{"formula": "Si", "case": "substitutional In impurity next to an O interstitial, μ_tot(q = 0) = 1 μB, μ_tot(q = -1) = 0 μB", "xc": "HSE06", "remark": "the pair isn't bound at some charges; one vibration describes it poorly; from an extrapolated curve; such barriers missed their lab check, and real ones can be far lower", "ΔEb for e⁻ capture (Marcus), initial charge state 0 [eV]": 0.17, "classical hole-capture energy barrier from the crossing of the configuration-coordinate curves, initial charge -1 [eV]": 0.02, "Marcus activation energy for hole capture by the defect in charge state -1 [eV]": 0.00}